| Formula | Space group | Case | Theory | Remark | Result |
|---|---|---|---|---|---|
| complex of TaH3Cl2 with SiH3CH3 formed when TaH2(CH3)Cl2 and SiH4 exchange ligands in the gas phase | - | singlet | ωB97M-V//ωB97X-D3(BJ) | not checked against measurements | enthalpy relative to the separated reactants at 298 K -30.6 kJ mol⁻¹ |
| single silicon vacancy near the boundary between SiO2 and (110) Si0.75Ge0.25 epitaxially strained to Si | - | 0.8 Å into the Si0.75Ge0.25 from interface 1, at a site bonded to 1 O + 3 Si | DFT-HSE06 | one site in one model; one charge is only metastable; includes a wider rearrangement of the stack; a charge may be bound only by the small cell; this method missed its lab check; includes rebonding | vertical trap level above E_V of Si0.75Ge0.25, charge state +1 → 0 0.42 eV; relaxation energy after the vertical transition from charge +1 to 0 0.50 eV; mass-weighted atomic displacement on charge capture or emission, ΔQ (+1/0) 11.6 amu^½ Å |
| amorphous In-Ga-Zn oxide (In:Ga:Zn = 2:3:1) | - | O atom (bonded to 2 In and 1 Zn; 3.97 Å from the defect) at an O vacancy holding two H (charge +2; as one H on metal and a hydroxyl; the missing O was bonded to 1 In and 2 Ga; nearest metals Ga at 1.9 Å, In at 1.9 Å, Ga at 3.1 Å, Ga at 3.2 Å and Ga at 3.6 Å) | HSE06 on r2SCAN geometries | such values missed their lab check; a learned potential made the glass; includes a lasting rearrangement of the glass | ¹⁷O NMR quadrupolar coupling parameter C_Q 5.19 MHz |
| isolated slab with 8 metal-atom layers built from bulk P42/nmc Hf0.5Zr0.5O2 in the (110) orientation | - | indexed on a 3.6 × 3.6 × 5.2 Å cell, Hf and Zr in alternate planes, with 2 H2O taken up on each face per 26 Å² cell | one-shot HSE06 on r2SCAN+rVV10 orbitals and geometries | the same calculation in r2SCAN+rVV10 missed its lab check; the bare film is only metastable; it may have no barrier to the lower form; only metastable | total-energy change on adsorption per H2O added to the pristine slab (negative if stabilizing) -1.434 eV |
| rutile titanium dioxide | P42/mnm | titanium-site cobalt, charge 0, spin 1/2, about C1 symmetry, nucleus: O with 1 Co at 1.91 Å and 2 Ti at 1.93 to 2.00 Å, 1.91 Å from the atom with the most spin | r2SCAN on HSE06 geometries | a lower, rearranged state exists | ¹⁷O nuclear quadrupole coupling e²Qq/h -4.83 MHz; net unpaired spin inside the atomic Voronoi polyhedron 0.032 electrons |
| Rh(acac)(cod) adsorbed on Rh(211) precovered with 7.9 O per nm² | - | 1.78 nm² cell, acac: acetylacetonate, cod: 1,5-cyclooctadiene | r2SCAN+rVV10//rev-vdW-DF2 | the same calculation in rev-vdW-DF2 missed its lab check on clean surfaces; the surface itself rearranges; the clean surface was searched harder than the layer; the slab's lower magnetic state isn't used; it binds differently on the clean surface | adsorption energy difference from the bare surface (positive if weaker) 2.17 eV |
| polar Pca2₁ ZrO2 containing La on 6.25% of cation sites together with compensating O-site vacancies on 1.56% of O sites | - | clamped to the polar phase's (001) plane at -3% biaxial strain, in its own lowest orientation, one quasi-random Zr30La2O63 cell | HSE06 on r2SCAN+rVV10 geometries | not checked against measurements | computed band gap E_g (counting any defect levels) 5.02 eV |
| Si(100)-(2×1), with one H on each dimer atom | - | band of the antisymmetric Hf-N stretch of N bonded to two C and Hf (mixed with the rock of CH3 bonded to C; skeletal bend at N bonded to two C and Hf; one mode per cell) at the reacting site after the step Si-H* + Hf(NEt2)4 → Si-Hf(NEt2)3* + HNEt2, 1.2 nm² cell | r2SCAN+rVV10 | the product may have lower forms | mean bond distance of the stretching bonds 2.014 angstrom; Cartesian IFC between the bonded atoms in the bond direction 18.9 eV/Å²; contribution of the assigned motion to the band 28 % |
| single Cl atom inserted into amorphous Ta4N5 | - | mean over cells, without zero-point energy | DFT-r2SCAN | not checked against measurements; a most stable site has a host atom moved to another place, and a lower one may have been missed; an unconverged hop may be higher; leaves out a cell with no converged saddle; for H in metallic glasses such barriers are mostly above the measured ones; a learned potential made the glass | diffusion activation energy 4.16 eV |
| the reactant complex of the gas-phase abstraction Pt(MeCp)(CH3)3 + CF3 → Pt(cyclo[C(CH2)CHCHCHCH])(CH3)3 + CHF3 | - | doublet | ωB97X-D3(BJ) | - | carbon–hydrogen distance for the bond that the reaction cleaves 1.10 angstrom; C-H Mayer bond order (bond broken by the reaction) 0.96; C-H bond distance (bond that forms during the reaction) 3.98 angstrom; bond order (Mayer) of the C–H bond formed on going from reactants to products 0.00 |
| clean (110) surface of tungsten | - | surface W atom (bonded to H and 10 W, and to Si of the adsorbate; level with the adsorbate-free surface's top heavy atom; one of 2 alike) beside reacted SiH3Cl (split into SiH3 (on W) and Cl (on W)), coverage 0.88 per nm² | r2SCAN on r2SCAN+rVV10 geometries | other products may be lower | atoms-in-molecules (AIM) charge on W in the ground state 0.13 e; Bader charge of W with the core hole (hole charge included) -0.51 e; spread of initial-state W 4f7/2 binding-energy shifts over like sites (maximum minus minimum) 0.07 eV |
| abstraction Sn(CH3)4(g) + Br(g) → Sn(CH2)(CH3)3(g) + HBr(g) | - | - | PW6B95-D3(BJ)//ωB97X-D3(BJ) | - | heat of reaction ΔH at 298 K 65.7 kJ mol⁻¹ |
| (001)-oriented monoclinic HfO2 on amorphous SiO2 | - | O atom (bonded to 2 Si at 1.60 to 1.61 Å with an angle of 138°; 5.3 Å from the defect's centre; 4.5 Å into the amorphous SiO2 from the interface) at an O vacancy (charge 0; 2.0 Å into the amorphous SiO2 from the interface) in a stack | HSE06 ΔSCF | atoms' shifts narrowly missed their lab check; one small model of the interface | O 1s chemical shift relative to the same atom in the absence of the defect -0.13 eV |
| reactant complex of the gas-phase oxidative addition RhCp(CO) + HF → RhHCpF(CO) | - | singlet | PBE0-D3(BJ)//ωB97X-D3(BJ) | not checked against measurements | enthalpy relative to the separated reactants at 298 K -29.1 kJ mol⁻¹ |
| a-InGaZnO4 (6.9 OH/nm²) | - | band of the O-H stretch of hydrogen-bonded OH bonded to Ga (one mode per cell) at the reacting site before the step O-HfCl3* + H2O → O-HfCl2(OH)* + HCl (earlier: HfCl4 binds at O-H and loses Cl as HCl), 1.2 nm² cell | DFT-PBEsol | such values missed their lab check in r2SCAN+rVV10; one small patch, and a learned potential made the glass; other bonds also changed, which the equation doesn't show | harmonic frequency 3414 cm-1 |
| reaction AlCpI2* → AlCpI* + I* on Al-terminated NiAl(100) | - | - | harmonic transition-state theory on optB88-vdW//rev-vdW-DF2 | the same calculation in rev-vdW-DF2 missed its lab check on barriers | log10 of the reaction probability per gas-surface collision at 300 °C 0.0 |